At the GGA-PBE level, L10 NiCu (space group P4/mmm) (remark: doubtful) shows a (ρλ)_c of 9.205 10⁻¹⁶ Ω m² and a mixing energy relative to Ni and Cu in the Fm-3m structure of 49.14 meV/atom.
According to GGA-PBEsol, α-MoB2 (space group P6/mmm) has a (ρλ)_c of 4.577 10⁻¹⁶ Ω m².
At the revPBE level, BaSr2Hg3 (space group P-3m1) shows a (ρλ)_c of 17.16 10⁻¹⁶ Ω m².
At the GGA-PBEsol level, FeTi (space group R-3m) shows a (ρλ)_c of 19.61 10⁻¹⁶ Ω m².
At the GGA-PBE level, AlB2-type ZrB2 (space group P6/mmm) shows a (ρλ)_c of 25.03 10⁻¹⁶ Ω m².
According to GGA-PBEsol, hcp Cd (space group P6₃/mmc) has a (ρλ)_c of 10.80 10⁻¹⁶ Ω m².
According to GGA-PBEsol, AlB2-type HfB₂ has a (ρλ)_c of 22.99 10⁻¹⁶ Ω m².
At the GGA-PBEsol level, Na (space group P63/mmc) shows a (ρλ)_c of 13.89 10⁻¹⁶ Ω m².
At the r²SCAN level, CaLi (space group P4/mmm) shows a (ρλ)_c of 10.95 10⁻¹⁶ Ω m².
According to GGA-PBEsol, NiAl (space group P4/mmm) has a (ρλ)_c of 7.305 10⁻¹⁶ Ω m².
At the GGA-PBEsol level, Fe₃VTi₂ (space group P-3m1) shows a (ρλ)_c of 9.108 10⁻¹⁶ Ω m² and a TiFe–VFe mixing energy (Pm-3m endmembers as reference) of 11.83 meV/atom.
At the GGA-PBEsol level, alpha-MoSi2 (space group I4/mmm) shows a (ρλ)_c of 42.17 10⁻¹⁶ Ω m².
According to GGA-PBE, Al₃RhIr₂ (space group P-3m1) has a (ρλ)_c of 19.74 10⁻¹⁶ Ω m² and an IrAl–RhAl mixing energy (Pm-3m endmembers as reference) of -1.803 meV/atom.
According to WC, Li (space group R-3m) has a (ρλ)_c of 9.403 10⁻¹⁶ Ω m².
According to r²SCAN, gamma-TiAl (space group P4/mmm) has a (ρλ)_c of 10.73 10⁻¹⁶ Ω m² and a mixing energy relative to Al and Ti in the Fm-3m structure of -488.1 meV/atom.
At the GGA-PBEsol level, AgCd (space group R-3m) shows a (ρλ)_c of 8.874 10⁻¹⁶ Ω m².